Calculated properties

When tetragonal Au2 Bi1 Cu2 Sb1 (I4mm) is calculated with DFT (r2SCAN) (remark: doubtful: it includes the strain energy of another functional's geometry), the ΔH$_f$ is 0.04 eV atom⁻¹.
We ran rev-vdW-DF2 on trigonal Pt4 Se4 Te6 Ti1 (P3m1) and found that its ΔH$_f$ is -0.42 eV atom⁻¹.
We ran DFT (PBEsol) on hexagonal Br1 N1 Ti2 (P$\bar{6}$m2) and found that its ΔH$_f$ is -1.01 eV atom⁻¹.
We ran DFT (PBEsol) on monoclinic Co1 Ni2 Pt1 (C2/m) and found that its ΔH$_f$ is -0.03 eV atom⁻¹.
We ran DFT (LDA) on orthorhombic Al2 In3 P2 Sb3 (Imm2) and found that its ΔH$_f$ is -0.15 eV atom⁻¹.
As measured, La2 O6 W1 (phase not stated) has a formation enthalpy of -2807 kJ/mol. We ran DFT (r2SCAN) on orthorhombic La2 O6 W1 (Ccce) (remark: doubtful: it includes the strain energy of another functional's geometry) and found that its ΔH$_f$ is -3.26 eV atom⁻¹.
When orthorhombic Br5 Cl1 Cs2 Pb2 (Fmm2) is calculated with DFT (PBEsol), the ΔH$_f$ is -1.46 eV atom⁻¹.
When trigonal C1 Cr3 Mo3 N5 (P3m1) is calculated with MACE-MPA-0 (machine-learned potential), the ΔH$_f$ is -0.25 eV atom⁻¹.